Simulation summary

HSE12s gives cubic ZrIrAuAl intermetallic [F4̄3m, #216] a lowest zone-center optical phonon frequency (negative if imaginary) of -32.09 cm^-1.